Simulation summary

DFT-r2SCAN run on Sr3C (Cmme), fixed Ba3C cell finished: density of states within about 0.2 eV of the Fermi energy = 1.060 states/eV per atom
DFT-PBEsol run on UGeO4 (I41/amd) finished: ΔH_f = -2.40 eV atom⁻¹